| formula | system | theory | remark | result |
|---|---|---|---|---|
| the reaction SiH2I2* → SiHI2* + H* on Si-terminated TaSi2(10-12) precovered with 7.9 Br per nm² | 1.53 nm² cell | optB88-vdW//rev-vdW-DF2 | not checked against measurements; the surface itself rearranges; an adsorbed state may be short-lived; it may split as it lands; the layer has a lower arrangement that the search missed; may include a further rebuilding of the surface | reaction energy (each species adsorbed separately) 0.65 eV |
| the reaction N2H4* → NH2NH* + H* on Mo(110) precovered with 5.3 Cl per nm² | 1.12 nm² cell | r2SCAN+rVV10//rev-vdW-DF2 | not checked against measurements; the layer rearranges into a higher form than its reference, and a lower one may exist | reaction energy (each species adsorbed separately) -0.92 eV |
| Zr(CH3)I3* → ZrI3* + CH3* on D0₂₃ ZrAl3(110) (Al-terminated) | - | rev-vdW-DF2 | this method puts whole depositions too far uphill | reaction energy (each species adsorbed separately) 0.31 eV |
| step ZrF2* + H* → ZrF* + HF* on ZrSi2(021) in the setting with c < a < b, Si-terminated | - | rev-vdW-DF2 | this method puts whole depositions too far uphill | reaction energy (each species adsorbed separately) 1.84 eV |
| slab of Si(110) whose top-layer atoms are each capped with one H | etch step (*Si)(*SiH)2Si• + SF4(g) → (*Si)(*SiH)2SiF + SF3(g) (the dangling bond taking F from SF4), 1.25 nm² cell | r2SCAN+rVV10 | not checked against measurements; a structure isn't fully relaxed | reaction energy (from the separated reactants to the separated products) -1.73 eV; desorption energy of the gaseous product 0.21 eV |
| reaction Rh(C2H4)(acac)* → Rh(acac)* + C2H4* on Rh(100) | acac: acetylacetonate | RPBE//rev-vdW-DF2 | this method puts whole depositions too far uphill | reaction energy (each species adsorbed separately) 0.36 eV |
| hydroxylated rutile SnO2(110) with 4.7 on-top OH and 4.7 bridging OH per square nanometre | reaction O-H* + GaCl3 → O-GaCl2* + HCl (first ligand exchange), 1.29 nm² cell | r2SCAN+rVV10 | not checked against measurements; sensitive to the slab's thickness | reaction energy (from the separated reactants to the separated products) -0.44 eV; reaction energy (from the separated reactants to the separated products, at the best site found) -0.85 eV; reaction energy (from the separated reactants to the adsorbed products, before desorption) -0.86 eV; desorption energy of the gaseous product 0.42 eV |
| (000-1) face of 4H-SiC with a monolayer of H, one on each top C atom | etch step (*Si)3CH + I(g) → (*Si)3C• + HI(g) (I• taking H), 0.98 nm² cell | HSE06-D3(BJ)//r2SCAN+rVV10 with a CCSD(T) cluster correction | not checked against measurements; on the hexagonally stacked one of this polytype's two terraces; without the halogen atom's spin-orbit coupling | reaction energy (from the separated reactants to the separated products) 1.16 eV |
| amorphous In2O3 | reaction In-O + HCl → In-Cl + H-O of one molecule with one In-O bond, mean over 2 typical bonds | PBE0-D3(BJ) on r2SCAN+rVV10 geometries | the same calculation in r2SCAN+rVV10 missed its lab check on reaction energies; a learned potential made the glass; the search is unsure in glasses with a metal; at some sites it includes a lasting rearrangement of the glass | reaction energy (from the free gas and the empty glass, negative if favourable) 0.83 eV |
| amorphous SiO2 with 4.1×10¹⁴ OH/cm² | reaction O-H* + O-Fe(iPr-amd)* → (O)2Fe* + HiPr-amd (later ligand exchange; following O-H* + Fe(iPr-amd)2 → O-Fe(iPr-amd)* + HiPr-amd; the grafted Fe is bonded to one O of the surface; iPr-amd = N,N'-diisopropylacetamidinato), 1.45 nm² cell | r2SCAN+rVV10 | not checked against measurements; may be largely strain; one patch of a glass that a learned potential made | reaction energy (to the separated products) 1.47 eV; reaction energy (to the adsorbed products, before desorption) -0.88 eV; desorption energy of the gaseous product 2.35 eV |
| step in which adsorbed AlH(CH3)2F and adsorbed RuF4 react to give adsorbed Al(CH3)2F and adsorbed RuHF4 on Al/Ru-terminated RuAl(110) | - | rev-vdW-DF2 | this method puts whole depositions too far uphill | reaction energy (each species adsorbed separately) 0.05 eV |
| reaction Al(C2H5)Cl* → AlCl* + C2H5* on Al/Cu-terminated η2-CuAl(001) (axes b < c < a) | - | r2SCAN+rVV10//rev-vdW-DF2 | this method puts whole depositions too far uphill | reaction energy (each species adsorbed separately) 0.13 eV |